Calculations on Tl3Ac2BiS6 [C2/m] with r2SCAN+rVV10 yield a ⟨V_Bader⟩(Tl) of 31.5 Å³, a ⟨V_Bader⟩(Bi) of 22.6 Å³, a ⟨V_Bader⟩(Ac) of 24.8 Å³ and a ⟨V_Bader⟩(S) of 31.0 Å³.
Calculations on Fr₂NaMoI₆ [Fm3̄m, #225] with r2SCAN+U+rVV10 yield a ⟨V_Bader⟩(Fr) of 45.6 Å³, a ⟨V_Bader⟩(Na) of 9.6 Å³, a ⟨V_Bader⟩(Mo) of 16.8 Å³ and a ⟨V_Bader⟩(I) of 49.6 Å³.
Calculations on La2PdPtAu [P21/m] with r²SCAN yield a ⟨V_Bader⟩(La) of 22.4 Å³, a ⟨V_Bader⟩(Pd) of 20.9 Å³, a ⟨V_Bader⟩(Pt) of 25.4 Å³ and a ⟨V_Bader⟩(Au) of 29.7 Å³.
Calculations on SrMg₆Ag₄ [P6̄m2, #187] with r²SCAN yield a ⟨V_Bader⟩(Sr) of 22.1 Å³, a ⟨V_Bader⟩(Mg) of 8.8 Å³ and a ⟨V_Bader⟩(Ag) of 42.1 Å³.
Calculations on C₁₀H₂Ag₄O₈ [P2₁/c, #14] with r2SCAN+rVV10 yield a ⟨V_Bader⟩(Ag) of 18.2 Å³, a ⟨V_Bader⟩(H) of 5.2 Å³, a ⟨V_Bader⟩(C) of 7.7 Å³ and a ⟨V_Bader⟩(O) of 13.8 Å³.
With r2SCAN+U, we obtain for Pr₂NiZrO₆ [P2₁/c, #14] a ⟨V_Bader⟩(Pr) of 16.8 Å³, a ⟨V_Bader⟩(Ni) of 8.9 Å³, a ⟨V_Bader⟩(Zr) of 9.7 Å³ and a ⟨V_Bader⟩(O) of 13.0 Å³.
Calculations on KBiGeS₃ [P2₁/m, #11] with r2SCAN+rVV10 yield a ⟨V_Bader⟩(K) of 21.3 Å³, a ⟨V_Bader⟩(Bi) of 21.6 Å³, a ⟨V_Bader⟩(Ge) of 17.7 Å³ and a ⟨V_Bader⟩(S) of 32.0 Å³.
With r²SCAN, we obtain for Y(TeO₃)Br [Pnma, #62] a ⟨V_Bader⟩(Y) of 13.0 Å³, a ⟨V_Bader⟩(Te) of 20.7 Å³, a ⟨V_Bader⟩(Br) of 38.6 Å³ and a ⟨V_Bader⟩(O) of 16.6 Å³.
With r²SCAN, we obtain for Mg2Cu3Zn [R-3m] a ⟨V_Bader⟩(Mg) of 6.3 Å³, a ⟨V_Bader⟩(Cu) of 18.7 Å³ and a ⟨V_Bader⟩(Zn) of 18.0 Å³.
With r2SCAN+rVV10, we obtain for C20H22Br2I2N8O4S2 [P-1] a ⟨V_Bader⟩(C) of 9.9 Å³, a ⟨V_Bader⟩(H) of 4.6 Å³, a ⟨V_Bader⟩(O) of 17.4 Å³, a ⟨V_Bader⟩(N) of 14.4 Å³, a ⟨V_Bader⟩(S) of 5.5 Å³ and a ⟨V_Bader⟩(I) of 48.3 Å³.
With r²SCAN, we obtain for Hf₃Rh₂PdGaAl₂ [Amm2, #38] a ⟨V_Bader⟩(Hf) of 13.9 Å³, a ⟨V_Bader⟩(Rh) of 24.4 Å³, a ⟨V_Bader⟩(Pd) of 25.1 Å³, a ⟨V_Bader⟩(Ga) of 16.3 Å³ and a ⟨V_Bader⟩(Al) of 9.9 Å³.
Calculations on Au6InO8Cl [Fm-3m] with r²SCAN yield a ⟨V_Bader⟩(Au) of 19.1 Å³, a ⟨V_Bader⟩(In) of 12.4 Å³, a ⟨V_Bader⟩(O) of 10.7 Å³ and a ⟨V_Bader⟩(Cl) of 29.6 Å³.